Computed values

## FeU₃P₆O₂₄ in R3
r2SCAN+U results
calculated direct band gap: 2.64 eV
calculated band-gap energy (incl. SOC): 2.32 eV